Simulation summary

gaseous ReOF2, name: difluorooxorhenium by ωB97X-D3(BJ) => zero-point energy 0.193 eV
gaseous TiCp(NH2), name: amido(cyclopentadienyl)titanium by ωB97X-D3(BJ) => zero-point energy 2.934 eV
gaseous AgCl⁻, doublet, anion of: silver monochloride by ωB97X-D3(BJ) => zero-point energy 0.014 eV, harmonic wavenumber 223 cm-1
gaseous Pd(allyl)H⁻, doublet, anion of: (allyl)hydridopalladium by ωB97X-D3(BJ) => zero-point energy 2.013 eV
gaseous Al(CH2SiMe3)Cl2⁺, doublet, rearranged, cation of: dichloro(trimethylsilylmethyl)aluminium by ωB97X-D3(BJ) => zero-point energy 3.826 eV
gaseous Ga(EtCp), name: (ethylcyclopentadienyl)gallium by ωB97X-D3(BJ) => zero-point energy 3.829 eV
gaseous InMe3(C2H4), name: (ethylene)trimethylindium by ωB97X-D3(BJ) => zero-point energy 4.342 eV
gaseous ClO, name: chlorine monoxide by ωB97X-D3(BJ) => zero-point energy 0.056 eV, harmonic wavenumber 906 cm-1
gaseous YH2, name: yttrium dihydride by ωB97X-D3(BJ) => zero-point energy 0.214 eV
gaseous Mo(tBu)F5⁻, doublet, anion of: (tert-butyl)pentafluoromolybdenum by ωB97X-D3(BJ) => zero-point energy 3.600 eV
gaseous GeH3Et, name: ethylgermane by ωB97X-D3(BJ) => zero-point energy 2.428 eV
gaseous Mo(C2H4)(CO)⁺, sextet, cation of: carbonyl(ethylene)molybdenum by ωB97X-D3(BJ) (remark: a ground state's spin is unsure) => zero-point energy 1.642 eV